PW91 gives LaPd2Sb2 in #129 an electronic DOS in a window of about ±0.2 eV centered on the Fermi energy of 0.381 states/eV per atom.
PBE predicts that Ti2WAl5 in #25 (+2% biaxial strain in the (001) plane, other dimensions held) has an electronic DOS in a window of about ±0.2 eV centered on the Fermi energy of 0.577 states/eV per atom.